At the r2SCAN level, V_Rb^0 in URb2O4 [I4/mmm] (35-atom cell, from the pure elements) (remark: doubtful: it includes the strain energy of another functional's geometry) shows an E_f of 4.27 eV.
According to PBEsol, V_Si^0 (site 7 of 11) in Ge4Si11C [Cm] (32-atom cell, from the pure elements) has an E_f of 2.45 eV.
At the vdW-DF3-opt2 level, V_Pt^0 in AuPt [P63/mmc] (48-atom cell, Pt-rich) (remark: doubtful: it includes the strain energy of another functional's geometry) shows an E_f of 1.31 eV.
At the r2SCAN level, a neutral Cu interstitial in BaCu2Si [Pmmn] (32-atom cell, from the pure elements) shows an E_f of 1.55 eV.
According to r2SCAN, V_Mg^0 (site 1 of 2) in Ti2HfMg3N6 [C2/m] (48-atom cell, from the pure elements) has an E_f of 5.65 eV.
At the PBEsol level, V_As^0 in ScYAsSe [R3m] (28-atom cell, from the pure elements) shows an E_f of 3.67 eV.
According to r2SCAN, Mo_i^0 in MoO2Cl2 [Cc] (30-atom cell, from the pure elements) (remark: doubtful: it includes the strain energy of another functional's geometry) has an E_f of 0.02 eV.
At the HSE06 level, V_Ti^0 (site 2 of 3) in Al8TaTi3 [Amm2] (36-atom cell, from the pure elements) (remark: doubtful: it includes the strain energy of another functional's geometry) shows an E_f of 2.34 eV.